Simulation summary

With DFT (r2SCAN), we obtain for Sr6BiO8 (Fm-3m) a net spin moment of 0.04 μB per atom.

With r²SCAN+U, we obtain for zinc iron iridium oxide (ZnFeIrO<sub>6</sub>) (P-31c, trigonal) a conduction-band effective mass of 2.80 m0.

Calculations on calcium tin chloride (CaSn<sub>3</sub>Cl<sub>8</sub>) (R-3m, rhombohedral) with r²SCAN+rVV10 yield an energy separation between the two highest valence bands of 0.11 eV.

Calculations on rubidium iron tin bromide (Rb<sub>2</sub>FeSnBr<sub>6</sub>) (Immm, orthorhombic) with hybrid DFT (HSE06) yield a magnitude of the largest Fe magnetic moment within atomic spheres of 3.60 μ_B.

Calculations on calcium palladium tin arsenide (Ca<sub>2</sub>Pd<sub>4</sub>Sn<sub>3</sub>As) (P-4m2, tetragonal) with DFT (r2SCAN) yield a per-atom electron population of the occupied As(4s) states of 1.8, an arsenic 4s band centre (filled states only, Fermi level at zero) of -11.12 eV, a per-atom electron population of the occupied As(4p) states of 3.7 and an arsenic 4p band centre (filled states only, Fermi level at zero) of -3.50 eV.

With r²SCAN+rVV10, we obtain for CH<sub>2</sub>N<sub>6</sub>O<sub>2</sub> (P-1, triclinic) an energy above hull (E<sub>hull</sub>) of 598 meV atom⁻¹, a cohesive energy per atom of 4.19 eV atom⁻¹ and a theoretical density of 1.83 g cm⁻³.

With r²SCAN+U, we obtain for TlVF4 (P21/m) an energy separation to the next valence band of the same spin of 0.00 eV.

With DFT (r2SCAN), we obtain for YNi<sub>2</sub>Cu<sub>4</sub> intermetallic (I4/mmm, tetragonal) a principal component of the electric field gradient at the yttrium site of -0.81 ×10²¹ V/m², a quadrupole asymmetry parameter for yttrium of 0.00, a principal component of the electric field gradient at the nickel site of -0.95 ×10²¹ V/m², a quadrupole asymmetry parameter for nickel of 0.00, a magnitude of e²qQ/h at the Ni site of 3.72 MHz and a highest NQR transition frequency for Ni of 1.86 MHz.

With hybrid DFT (HSE06), we obtain for cesium calcium chromium iodide (Cs<sub>2</sub>CaCrI<sub>6</sub>) (C2/m, monoclinic) a magnitude of the largest Cr magnetic moment within atomic spheres of 3.73 μ_B.

Calculations on Cs<sub>3</sub>ScBi<sub>2</sub> intermetallic (Ibam, orthorhombic) with r²SCAN+rVV10 yield a per-atom electron population of the occupied Cs(5p) states of 6.0, a centre of gravity of the occupied Cs 5p states with respect to the top of the valence band of -9.95 eV, a per-atom electron population of the occupied Sc(3d) states of 1.6, a centre of gravity of the occupied Sc 3d states with respect to the top of the valence band of -1.04 eV, a per-atom electron population of the occupied Bi(6s) states of 1.8 and a centre of gravity of the occupied Bi 6s states with respect to the top of the valence band of -9.73 eV.

With DFT (r2SCAN), we obtain for V6InSi (Pm-3) a real part of the relative permittivity at 633 nm of -0.02 and a dielectric loss factor ε″ at 633 nm wavelength of 28.

With DFT (r2SCAN), we obtain for PuSbO4(OH)2 (P-1) an absolute value of the spin moment μ<sub>S</sub> at the Pu site (SOC included) of 2.58 μ_B and a total spin moment M<sub>spin</sub> with spin–orbit coupling (SOC) of 2.86 μB per formula unit.

With r²SCAN+rVV10, we obtain for Ag5AlCl8 (I-4m2, tetragonal) an electron effective mass for density of states calculations of 0.50 m0, an effective density of states at the conduction band edge at 300 K of 8.8e+18 per cm³, an energy offset of the second conduction band from the first of 1.69 eV, an effective hole mass of 2.4 m0, a density of states effective mass of holes of 6.5 m0 and a N<sub>V</sub> (300 K) of 4.2e+20 per cm³.

Calculations on copper tungsten oxide (CuWO<sub>4</sub>) (P-1, triclinic) with r²SCAN+U yield a minimum tungsten–oxygen bond distance d<sub>min</sub> of 1.74 Å and a minimum copper–oxygen bond distance d<sub>min</sub> of 1.92 Å.

With DFT (r2SCAN), we obtain for Nb6V2W (P-1) a niobium 4d density of states at the Fermi energy per eV per niobium atom of 0.78, a vanadium 3d density of states at the Fermi energy per eV per vanadium atom of 0.92 and a tungsten 5d density of states at the Fermi energy per eV per tungsten atom of 0.53.

With hybrid DFT (HSE06), we obtain for potassium tungsten oxide (K<sub>2</sub>W<sub>2</sub>O<sub>7</sub>) (P2<sub>1</sub>/c, monoclinic) a theoretical band gap E<sub>g</sub> of 3.82 eV.